DFT results

DD-PBE0 on HSE06 geometries predicts that vanadium (V, which isn't a vacancy) on Si's site next to a vacancy of C in 4H-SiC (space group P63mc) (4H polytype, charge +2, spin 1/2, on the hexagonal site of C and the quasi-cubic site of Si, about Cs symmetry, nucleus: V with 3 C at 1.93 to 2.06 Å, part of the defect and with the most spin) (remark: transition-metal guests' couplings missed their lab check; the orbital term is left out, and may be large) has an A_iso(⁵¹V) of -56.3 MHz and a ⁵¹V anisotropic hyperfine coupling constant b (A_∥ = A_iso + 2b) of -77.2 MHz.

HSE06 predicts that the vanadium interstitial in zinc blende Si0.5Ge0.5 (space group F-43m) (an ordered alloy, charge +1, spin 2, about Td symmetry, nucleus: V with 4 Si at 2.51 Å and 6 Ge at 2.80 to 2.82 Å, part of the defect and with the most spin) (remark: transition-metal guests' couplings missed their lab check; the ground state is unsure; a mean over unlike nuclei or directions; the orbital term is left out, and may be large) has an A_iso(⁵¹V) of -62.8 MHz and a ⁵¹V anisotropic hyperfine coupling constant b (A_∥ = A_iso + 2b) of 0.00 MHz.